r²SCAN ΔSCF on r²SCAN+rVV10 geometries gives a C atom (bonded to 2 H, C and Al, and to Hf of the surface) of intact adsorbed AlEt3 on monoclinic HfO₂(1̄11) hydroxylated to 2.3 bridged and 2.3 terminal OH groups/nm² (adsorbate coverage of 0.76 per nm²) (remark: its lab check passed, but had no case like this; a bond of the surface opens) a C 1s core-level binding energy (CLBE, from the surface's pre-adsorption vacuum level, aligned to one measured peak) of 288.67 eV.

HSE06-D3(BJ)//r²SCAN+rVV10 gives the reaction Mg* + 2 Cl* + H2(g) → Mg vacancy + MgHCl(g) + HCl(g) at a top Mg atom (originally bonded to 5 Cl) on (101̄4) MgCl₂ (cell area 1.56 nm²) (remark: r2SCAN+rVV10 missed its lab check on which materials etch) an overall reaction energy per removed atom of 5.26 eV.

ωB97M-V without VV10//ωB97X-D3(BJ) predicts that gaseous Al(C5Me5)Me (name: methyl(pentamethylcyclopentadienyl)aluminium) (remark: not checked against measurements) has a mean static electronic polarisability of 25.6 Å^3.

ωB97X-D3(BJ) gives the gas-phase reaction Ru(EtCp)(dmpd) + SiH(NH2)3 → RuH(dmpd) + Si(NH2)3(cyclo[C(CH2CH3)CHCHCHCH]) (second reactant: a molecular model of a hydride on nitride; surface modeled: silicon nitride; dmpd: 2,4-dimethylpentadienyl) a length of the newly formed Ru–H bond in the first product of 1.64 Å, a Mayer's bond order for the new ruthenium-hydrogen bond in the first-listed product of 0.88, a first product's Hirshfeld charge on ruthenium of 0.33 e, a length of the new silicon–carbon bond in the second reaction product of 1.92 Å, a Si–C Mayer bond order in the second product (new bond) of 0.85 and a charge on the silicon centre in the second product by Hirshfeld partitioning of 0.45 e.

r²SCAN+rVV10 gives isolated molybdenum adatom on an unsupported 2H-MoTe₂ monolayer (remark: the same atoms are lower as another defect; such values missed their lab check) a transition level ε(0/+) measured from the VBM of 0.57 eV, a transition level ε(0/+) measured down from the CBM of 0.60 eV, a defect level ε(+1/0) with respect to the vacuum level of -4.51 eV, a transition level ε(−/0) measured from the VBM of 1.42 eV, a transition level ε(−/0) measured down from the CBM of -0.24 eV and a defect level ε(0/-1) with respect to the vacuum level of -3.66 eV.

RPBE//r²SCAN+rVV10 predicts that initially unpassivated silver (111) surface with chlorine adsorbed to an areal density of 20.8 atoms/nm² (cell area 0.86 nm²) (remark: a rebuilt layer, which a real surface needn't reach; r2SCAN+rVV10 missed its lab check on level shifts) has a work function of 5.57 eV and a change in surface work function compared with the surface before modification of 1.31 eV.

PBE0-D3(BJ)//ωB97X-D3(BJ) predicts that the gas-phase dissociative electron attachment e⁻ + SiH(NHtBu) → SiH + NHtBu⁻ (remark: not checked against measurements) has a thermochemical threshold at 0 K of 3.61 eV.

CCSD(T)-corrected RPA+rSE//r²SCAN+rVV10 predicts that AlCl₃ on non-crystalline SiO₂ with 2.1 O–SiMe3 and 2.1 OH per nm² (molecular adsorption, coverage 0.69 nm⁻²) (remark: not checked against measurements; distant slab atoms move, so it may depend on the cell's size; one small patch, and a learned potential made the glass; counts from the monomer, though the vapour can be largely dimers; the surface is metastable, as it has a lower form) has a binding energy to the surface (negative if bound) of -1.68 eV.